DFT results

Sc4Ir3Ag (P4/mmm), neutral Ag vacancy, 32-atom cell, from the pure elements; OFR2 (remark: doubtful: it includes the strain energy of another functional's geometry); formation energy: 1.19 eV